Simulation summary

crystal & symmetry & system & functional & remark & result \\
\hline
WMoO6 & Cmm2 & +1.5% uniaxial strain along [001] & r2SCAN meta-GGA & - & E(ε) − E(0) 0.728 meV per atom; uniaxial stress (+ tensile, − compressive) 1.258 GPa \\
SnSi3Ge4 & Cm & -0.75% biaxial strain in the (100) plane & r2SCAN meta-GGA & - & E(ε) − E(0) 1.571 meV per atom; direction-averaged in-plane stress σ$_{ip}$ (positive for tension) -1.460 GPa \\
MnCoP & Pnma & ε$_{biax}$ = -2.25% in the (001) plane, all other strains zero & GGA-PBE & doubtful & E(ε) − E(0) 17.14 meV per atom \\
SnGeSi2O8 & C2 & +3% biaxial strain in the (001) plane & GGA-PBE & - & E(ε) − E(0) 3.594 meV per atom; direction-averaged in-plane stress σ$_{ip}$ (positive for tension) 1.166 GPa \\
GaB$_{12}$C$_2$ & R-3m & uniaxial strain ∥ [0001]: +2.4% & GGA-PBEsol & - & E(ε) − E(0) 5.838 meV per atom; uniaxial stress (+ tensile, − compressive) 10.29 GPa \\
NaBiF₂Br₂ & P4mm, #99 & -1% biaxial strain parallel to (001) & GGA-PBE & - & E(ε) − E(0) 0.711 meV per atom; direction-averaged in-plane stress σ$_{ip}$ (positive for tension) -0.489 GPa \\
cubic perovskite CsHgF$_3$ & Pm-3m & (001) biaxial strain, ε = -1.2% & GGA-PBE & - & E(ε) − E(0) 1.734 meV per atom; direction-averaged in-plane stress σ$_{ip}$ (positive for tension) -1.100 GPa \\
SnSiGe2 & P3m1 & -0.75% biaxial strain in the (0001) plane & PET-OMat-S (machine-learned potential) & - & E(ε) − E(0) 1.132 meV per atom; direction-averaged in-plane stress σ$_{ip}$ (positive for tension) -0.942 GPa \\
Cu$_2$SnS$_3$ & Cc & under uniaxial strain of -2.4% in the [010] direction, other dimensions fixed & DFT-LDA & - & E(ε) − E(0) 4.762 meV per atom; uniaxial stress (+ tensile, − compressive) -3.381 GPa \\
ZrMoN$_2$ & P-6m2 & (0001) biaxial strain, ε = +1% & PET-OMAD-S (machine-learned potential) & - & E(ε) − E(0) 3.897 meV per atom; direction-averaged in-plane stress σ$_{ip}$ (positive for tension) 4.849 GPa \\
half-Heusler YNiBi & F-43m & +3% biaxial strain in the (001) plane, other dimensions held & PET-OMAD-S (machine-learned potential) & - & E(ε) − E(0) 24.19 meV per atom; direction-averaged in-plane stress σ$_{ip}$ (positive for tension) 5.456 GPa \\
PtFeCo$_3$Ni$_3$ & P4mm & ε$_{biax}$ = -1.5% in the (001) plane, all other strains zero & PET-OMat-S (machine-learned potential) & - & E(ε) − E(0) 6.870 meV per atom; direction-averaged in-plane stress σ$_{ip}$ (positive for tension) -6.397 GPa \\
CuZn$_5$O$_6$ & P3m1 & +2.25% [11-20]/[0001] shear strain & SevenNet-0 (machine-learned potential) & - & E(ε) − E(0) 0.576 meV per atom; shear stress component 0.667 GPa \\
KNbCl$_6$ & F-43m & ε$_{biax}$ = +2.4% in the (001) plane, all other strains zero & DFT-LDA & - & E(ε) − E(0) 3.524 meV per atom; direction-averaged in-plane stress σ$_{ip}$ (positive for tension) 0.789 GPa \\
Bi$_3$SbSeTe$_5$ & Cm & (100) biaxial strain, ε = +1% & PBE+D3(BJ) & - & E(ε) − E(0) 1.291 meV per atom; direction-averaged in-plane stress σ$_{ip}$ (positive for tension) 0.640 GPa \\
BaSrTi$_2$O$_6$ & P4mm & uniaxial strain ∥ [110]: -1.6% & GGA-PBEsol & - & E(ε) − E(0) 3.031 meV per atom; uniaxial stress (+ tensile, − compressive) -4.688 GPa \\
In$_2$TeS & Fmmm & uniaxial strain ∥ [001]: -0.8% & PET-MAD-S 1.6 (machine-learned potential) & - & E(ε) − E(0) 0.141 meV per atom; uniaxial stress (+ tensile, − compressive) -0.201 GPa \\
WMoSe$_4$ & - & two-dimensional structure, isotropic in-plane strain of +1.2% & SevenNet-0 (machine-learned potential) & - & E(ε) − E(0) 3.766 meV per atom; mean in-plane 2D stress (positive = tensile) 1.542 N/m \\
zinc-blende SiC & - & +4.5% [001]/[110] shear strain & PET-OMAD-S (machine-learned potential) & - & E(ε) − E(0) 14.56 meV per atom; shear stress component 10.05 GPa \\
MgHgZnTe3 & P3m1 & -4.5% biaxial strain in the (0001) plane & GGA-PBE & - & E(ε) − E(0) 30.98 meV per atom; direction-averaged in-plane stress σ$_{ip}$ (positive for tension) -3.413 GPa \\
VW$_3$ & Cmmm & (010) biaxial strain, ε = +2.4% & r2SCAN meta-GGA & doubtful & E(ε) − E(0) 22.71 meV per atom \\
CaHfCo₅Ni₅ & Cmm2, #35 & uniaxial [010] strain of -1.2% & PET-OMat-S (machine-learned potential) & - & E(ε) − E(0) 0.984 meV per atom; uniaxial stress (+ tensile, − compressive) -2.044 GPa \\
CaTiCo$_{10}$ & P6/mmm & (0001) biaxial strain, ε = -4.5% & PET-OMat-S (machine-learned potential) & - & E(ε) − E(0) 46.49 meV per atom; direction-averaged in-plane stress σ$_{ip}$ (positive for tension) -14.01 GPa \\
wurtzite CdS & P6$_3$mc & (0001) biaxial strain, ε = +1.6% & SevenNet-0 (machine-learned potential) & - & E(ε) − E(0) 3.240 meV per atom; direction-averaged in-plane stress σ$_{ip}$ (positive for tension) 1.207 GPa \\